Computed values

At the r2SCAN level, PbCd3S2Te2 (space group R3m, #160) shows a formation energy of -0.55 eV per atom.
At the PET-MAD-S 1.6 (machine-learned potential) level, NbZrCAs (space group P-3m1, #164) (P-3m1 ordering, 15% unlike pairs) shows a formation energy of -0.99 eV per atom.
According to SevenNet-0+D3(BJ) (machine-learned potential), Zn2CdSe3 (space group Cmc21) has a formation energy of -0.64 eV per atom.
At the HSE06 level, CdC2N2S2 (space group C2/c, #15) shows a formation energy of 0.11 eV per atom. In the lab, CdC2N2S2 (phase not stated) shows a formation enthalpy of 12.43 kcal/mol (298 K).